DFT results

crystal; space group; case; theory; remark; result; experiment
GaBAsSb(112̄0); R3m; 5.8 Å film; PBE+D3; -; WF 4.87 eV; -
β-tin-type InSb(100); I4̄m2; 14.5 Å film; GGA-PBEsol; -; WF 4.26 eV; InSb (zincblende, F-43m): work function = 4.8 eV (300 K)
Ga₃PAsSb; P3m1; Te dopant on a Sb site, 1 in 4; PET-OMat-S (machine-learned potential); -; energy of substitution -0.21 eV; -
CaZn₂Sb₂(112̄0); P3̄m1; 8.8 Å film; GGA-PBEsol; -; EA 3.31 eV; -
SiO₂(010); Cc; 8.8 Å film; HSE06@PBE; -; EA 4.43 eV; SiO2 (phase not stated): electron affinity = 0.9 eV
MgCaO₂; R3̄m; neutral Mg vacancy, 28-atom cell; PBEsol0; -; "calculated maximum bandgap in the neighbourhood of the Fermi energy 5.459 eV; calculated gap between the highest occupied and lowest unoccupied levels 0.000 eV; total spin moment m_s of the cell 2 Bohr magnetons; largest on-site spin moment 0.257 Bohr magnetons"; -
rosiaite-type CaSb₂O₆; -; -; PBE+D4; -; calculated minimum vertical band gap 2.896 eV; -
TaNbC2; R-3m; (11-20) surface, 7.9 Å film; GGA-PBEsol; -; WF 4.16 eV; -
alpha-WB(110); I4₁/amd; 6.6 Å film; rev-vdW-DF2; -; N(E) within ~0.4 eV of E_F 0.440 states/eV per atom; -
InGa₂Al₂As₅; Cm; -; PET-OMAD-S (machine-learned potential); -; V/N 23.8 Å3/atom; -
SnGe₂O₆; C2; -; rigid-ion Morse (force field); -; "VRH shear modulus G 13.57 GPa; Young's modulus (Voigt–Reuss–Hill average) 27.81 GPa; largest normal-mode wavenumber at the simulation cell's Brillouin-zone center 1009 cm^-1; isotropic Poisson ratio (VRH) 0.025; longitudinal sound velocity v_l (polycrystalline) 2.757 km/s; transverse elastic wave velocity in the polycrystal 1.925 km/s"; -
ordered Mg₀.₄Zn₀.₆O; R3m; neutral O vacancy (site 4 of 5), 30-atom cell; GGA-PBE; -; "average outward breathing displacement of the defect's nearest neighbours -0.117 Å; greatest distance moved by any host atom 0.166 Å"; -
Ga₂NAs(112̄0); R3m; 7.2 Å film; PBE+D3(BJ); -; calculated bandgap energy 0.67 eV; -
ordered LiBr₀.₅Cl₀.₅; P4/mmm; -; GGA-PBE; -; V/N 19.0 Å3/atom; -
RbKCl2; P4/mmm; (110) surface, 19.7 Å film; PBE+D3; -; EA 1.29 eV; -
InAlPAs(112̄0); R3m; 4.1 Å film; r²SCAN; doubtful: it includes the strain energy of another functional's geometry; surface formation energy 0.60 J m⁻²; -
BaHfO₂S; P4mm; neutral interstitial Hf, 30-atom cell; r²SCAN; doubtful; "total spin moment m_s of the cell 0.226 Bohr magnetons; largest on-site spin moment 0.180 Bohr magnetons"; -
LuCuNI(112̄0); P3m1; 7.4 Å film; HSEsol; -; calculated minimum vertical band gap 2.676 eV; -
δ-GaSe; P6₃mc; free-standing 2D crystal, 1 layer; rev-vdW-DF2; -; EA 4.12 eV; GaSe (phase not stated): electron affinity = 3.35 eV
NiBrI; R3m; Cl substituting for I, 1 in 8; PBE+D3(BJ); doubtful; total spin moment m_s of the cell 0.006 Bohr magnetons; -
HfSn; -; (112̄0)-oriented slab, about 8 Å thick, with Li for the outermost Hf; DFT-LDA; -; WF 3.65 eV; -
Sn₃SSe₅; -; free-standing 2D crystal; GGA-PBEsol; doubtful; electron effective mass 0.32 mₑ; -
Zr₃Cd; Pm3̄m; -; GGA-PBEsol; -; E_f -0.12 eV/atom; -
HfZr₂NbN₄; P6̄m2; C dopant on a N site (next to 3 Nb and 3 Zr), 1 in 16; GGA-PBE; -; N(E) within ~0.4 eV of E_F 0.305 states/eV per atom; -
CoSe(112̄0); P6₃/mmc; 5.3 Å film; GGA-PBE; -; N(E) within ~0.4 eV of E_F 0.885 states/eV per atom; -
bcc Fe; Im-3m; -; DFT-LDA; -; "elastic stiffness coefficient c12 190.8 GPa; elastic stiffness coefficient c44 133.3 GPa; isotropic Poisson ratio (VRH) 0.306; longitudinal sound velocity v_l (polycrystalline) 6.670 km/s; transverse elastic wave velocity in the polycrystal 3.526 km/s; Debye temperature from elastic wave velocities 534.4 K"; C12 = 141 GPa (α, bcc, single crystal, 298 K), C44 = 118 GPa (single crystal, 300 K), Poisson's ratio = 0.29 (α, 298 K), longitudinal speed of sound = 5957 m/s (293 K), transverse speed of sound = 3.23 km/s (polycrystal, 293 K), Debye temperature = 467 K (α, bulk)
CoNiSi4; P4/mmm; -; GGA-PBE; -; N(E) within ~0.4 eV of E_F 0.191 states/eV per atom; -
Ga₆P₅As; Pm; Ge dopant on a Ga site (site 5 of 6), 8.33% Ge; GGA-PBEsol; -; "cell length a 6.739 Å; cell parameter along the b axis 3.876 Å; c-axis lattice parameter 9.471 Å; average distance from the impurity site to the 4 nearest atoms 2.394 Å; lattice volume change on a per-atom basis 0.562 %"; -
WMoSi4; -; (100) film, about 8 Å thick ({001} on the underlying tetragonal axes), with As for the outermost Si; GGA-PBE; -; N(E) within ~0.2 eV of E_F 0.716 states/eV per atom; -
ordered WS₁.₅Se₀.₅; Cm; free-standing 2D crystal, 2 layers; rev-vdW-DF2; doubtful; EA 3.78 eV; -
NbWS2Se2; P3m1; -; PBE+D3(BJ); -; N(E) within ~0.4 eV of E_F 0.383 states/eV per atom; -
NbS₂; P3̄m1; -; PBE+D3(BJ); -; E_f -1.14 eV/atom; NbS2 (phase not stated): formation enthalpy = -356 kJ/mol (298.15 K)